[DFT-r2SCAN] Hf3TiO8 (Immm): K0 = 227 GPa
[HSE06+D3(BJ)] Zr4I4Br3Cl (#1): calculated Eg = 0.75 eV
[DFT-r2SCAN] PtIn5 (P21/m): electronic density of states near the Fermi level (within about 0.4 eV) = 0.378 states/eV per atom
[DFT-PBEsol] PtCoO2 (R-3m), In substituting for Co, 1 in 7: substitutional energy = 0.76 eV